## BiGa2Sb [R3m], neutral gallium-site vacancy (V(Ga)) (next to 1 Bi and 3 Sb), 28-atom cell
DFT (PBE) results
DOS within ~0.4 eV of E_F: 0.316 states/eV per atom

## Se3Zr [P21/m], neutral selenium interstitial (Se(i)), 32-atom cell
DFT (LDA) results
DOS within ~0.4 eV of E_F: 0.169 states/eV per atom

## C3Ge5Si6Sn2 [C2]
DFT (PBE) results
DOS within ~0.4 eV of E_F: 0.235 states/eV per atom
ΔE_mix vs. Amm2 SnSi3Ge4 and Amm2 SnSi3C4: 372.5 meV/atom

## face-centered cubic Au, substitutional aluminum impurity (Al(Au)), 1 in 27
WC results
remark: doubtful
DOS within ~0.4 eV of E_F: 0.256 states/eV per atom

## NaCl-type CSc
DFT (r2SCAN) results
DOS within ~0.4 eV of E_F: 0.684 states/eV per atom

## TaTi3Ge2Si6 [C2]
DFT (PBE) results
DOS within ~0.4 eV of E_F: 0.298 states/eV per atom
ΔE_mix vs. C2 Ti2GeSi3 and C2 Ta2GeSi3: -14.60 meV/atom

## C2NbSi [P3m1], zirconium-on-niobium substitution (Zr(Nb)) (site 3 of 3), 1 in 9
DFT (PBEsol) results
DOS within ~0.4 eV of E_F: 0.351 states/eV per atom

## HfN [Immm]
LAK results
DOS within ~0.4 eV of E_F: 0.291 states/eV per atom

## Fe2Si [Fmmm]
DFT (PBE) results
DOS within ~0.4 eV of E_F: 0.843 states/eV per atom
spin polarization near the Fermi level: 21.20 %
maximum site-projected spin moment: 1.194 μB

## Al5Rh [Amm2], neutral rhodium-site vacancy (V(Rh)), 36-atom cell
DFT (PBEsol) results
DOS within ~0.4 eV of E_F: 0.412 states/eV per atom

## La3Sn [Pm-3m], Cd substituting for Sn, 1 in 8
PW91 results
DOS within ~0.4 eV of E_F: 1.244 states/eV per atom

## CoNi3Si2 [Pmc21], Ge substituting for Si (next to 4 Co and 6 Ni), 1 in 8
DFT (LDA) results
DOS within ~0.4 eV of E_F: 0.527 states/eV per atom

## ordered Pt2Ge1.5Si1.5 [P-6m2], neutral germanium-site vacancy (V(Ge)) (6-fold site), 30-atom cell
DFT (PBE) results
DOS within ~0.4 eV of E_F: 0.351 states/eV per atom

## Fe8TiW3 [P3m1]
DFT (r2SCAN) results
DOS within ~0.4 eV of E_F: 1.309 states/eV per atom

## ordered Ta0.5Nb0.5Al3 [C2/m], neutral tantalum-on-aluminum antisite defect (Ta(Al)) (next to 8 Al, 2 Nb and 2 Ta), 24-atom cell
AM05 results
DOS within ~0.4 eV of E_F: 0.293 states/eV per atom

## Al2CoCu [P4/mmm], manganese-on-aluminum substitution (Mn(Al)), 25% Mn
AM05 results
DOS within ~0.4 eV of E_F: 0.481 states/eV per atom
spin polarization near the Fermi level: 6.96 %
cell spin magnetic moment: 4.578 μB
maximum site-projected spin moment: 3.098 μB

## CGe3Si4 [Amm2], neutral germanium interstitial (Ge(i)), 32-atom cell
GFN1-xTB (tight binding) results
DOS within ~0.4 eV of E_F: 0.101 states/eV per atom

## SeV [P63/mmc], (11-20) slab, 7.3 Å film
DFT (PBEsol) results
remark: not the ground state
DOS within ~0.4 eV of E_F: 1.082 states/eV per atom
spin polarization near the Fermi level: 42.01 %
maximum site-projected spin moment: 1.845 μB

## Ge2Pd6Si [P3], aluminum-on-germanium substitution (Al(Ge)) (9-fold site), 1 in 6
DFT (PBEsol) results
DOS within ~0.4 eV of E_F: 0.265 states/eV per atom

## CHf3N3Zr [R3m], neutral nitrogen-site vacancy (V(N)) (site 1 of 3), 32-atom cell
DFT (PBE) results
DOS within ~0.4 eV of E_F: 0.288 states/eV per atom

## Zr3Si [P42/n]
DFT (r2SCAN) results
DOS within ~0.4 eV of E_F: 0.918 states/eV per atom

## Sn2Si2CGe3 [R3m], Bi substituting for Ge (site 1 of 3), 1 in 12
WC results
DOS within ~0.4 eV of E_F: 0.158 states/eV per atom

## MoS8VW2 [Pmm2], antimony-on-tungsten substitution (Sb(W)) (site 1 of 2), 1 in 4
DFT (LDA) results
DOS within ~0.4 eV of E_F: 0.371 states/eV per atom

## FeMoAs2 [Pmn21], W substituting for Mo, 12.5% W
DFT (r2SCAN) results
DOS within ~0.4 eV of E_F: 0.520 states/eV per atom
spin polarization near the Fermi level: -30.29 %
cell spin magnetic moment: 18.04 μB
maximum site-projected spin moment: 2.435 μB